First-principles data

Within transition-state theory on HSE06-D3(BJ)//r2SCAN+rVV10, H2 adsorbed on amorphous TiO2 with 4.1 OH per nm², carrying the product of O-H* + Mo(NtBu)2(NMe2)2 → O-Mo(NtBu)2(NMe2)* + HNMe2 (1.46 nm² cell, gas at 10 Pa) (remark: not checked against measurements; one patch of a glass that a learned potential made; the precursor's own reaction is doubtful) is found to have a log₁₀ of the equilibrium fractional surface coverage of the undissociated molecule at 250 °C, reactions excluded of -8.4. Dicarbonyl(cyclopentadienyl)(ethyl)ruthenium adsorbed on a full inhibitor layer of acetylacetone (enol) (bound by Hacac → C5H7O2* + ½ H2; 3.4 per nm²), less one molecule per cell, on bare (100) face of TiN (in-plane cell area 1.78 nm², pressure of the gas 10 Pa) was studied in transition-state theory on rev-vdW-DF2//r2SCAN+rVV10 (remark: not checked against measurements; its electronic state is in doubt; with estimated vibrations), where its log₁₀ of the equilibrium fractional surface coverage of the undissociated molecule at 250 °C, reactions excluded equals -11.7.